Computed values

We ran DFT-HSE06 on the point defect Ta_i in ZnInGaO4 (R3m) (remark: this charge state isn't settled) and found that its d_NN(Ta–O) at q = +3 is 1.91 Å.